Crystal; Space group; System; Method; Remark; Computed max. energy gap near E_F [eV]; Computed energy separation between the highest filled and lowest empty states [eV]; Total spin magnetic moment of the cell [μB]; Maximum local spin moment [μB]; experiment
rhombohedral aluminum carbide; R-3m; Na-for-Al substitution (1-fold site), doped with 6.25% sodium; HSE06; doubtful: the moment doesn't fit the electron count, so bands are partly filled on this k-mesh; 1.552; 0.000; 1; 0.333; undoped Al4C3 (R-3m): band gap 2.0 eV (approximate value)